rutile (TiO2), Ni substitutional on Ti, charge -1, spin 1/2, about C2h symmetry, nucleus: Ti with 6 O at 1.86 to 2.01 Å, 3.53 Å from the atom with the most spin, mean of 4 alike / r²SCAN on HSE06 geometries (remark: not checked against measurements) / quadrupole coupling eQVzz/h of ⁴⁷Ti: -23.2 MHz
monoclinic Ga2O3, complex of a Ti substitutional on Ga and a Zn substitutional on Ga, charge +1, spin 1/2, on the Ga site with 4 O at a mean 1.84 Å and the Ga site with 6 O at a mean 2.00 Å, about C1 symmetry, nucleus: Ti with 6 O at 1.81 to 2.14 Å, part of the defect, 4.65 Å from the atom with the most spin / r²SCAN on HSE06 geometries (remark: not checked against measurements) / quadrupole coupling eQVzz/h of ⁴⁷Ti: 28.6 MHz
AlN, complex of a Be substitutional on Al and a Ti substitutional on Al, charge -1, spin 1/2, about Cs symmetry, nucleus: Ti with 5 N at 1.91 to 2.74 Å, part of the defect and with the most spin / PBEsol on HSE06 geometries (remark: not checked against measurements) / quadrupole coupling eQVzz/h of ⁴⁷Ti: 27.5 MHz
HfSiO4 (I4_1/amd, no. 141), Ti substitutional on Hf, charge -1, spin 1/2, about D2d symmetry, nucleus: Ti with 8 O at 2.12 to 2.27 Å, part of the defect and with the most spin / PBEsol on HSE06 geometries (remark: not checked against measurements) / quadrupole coupling eQVzz/h of ⁴⁷Ti: 75.0 MHz
baddeleyite-type HfO2, complex of a Lu substitutional on Hf and a Ti substitutional on Hf, charge 0, spin 1/2, about C1 symmetry, nucleus: Ti with 7 O at 1.82 to 2.24 Å, part of the defect, 2.08 Å from the atom with the most spin / r²SCAN on HSE06 geometries (remark: not checked against measurements) / quadrupole coupling eQVzz/h of ⁴⁷Ti: 21.1 MHz